interstitial H at the metastable form of the coincidence interface of Si-terminated NiSi2(111) with O-terminated α-quartz SiO2(0001), one solute atom per 0.88 nm², matched at 7:4 surface cells, rotated by 19.1°, SiO2 strained by 2.4% and 2.4% / DFT (r2SCAN) (remark: not checked against measurements; an idealized interface, with no sites tried inside the SiO2; the partner has distorted; the clean interface may be only metastable; the fracture surfaces are metastable; the conductor would break within itself first; the bare oxygen-rich face may have a lower form) / energy to move a solute from an interstitial site in bulk NiSi2 to the NiSi2 fracture surface (negative if bound): -2.28 eV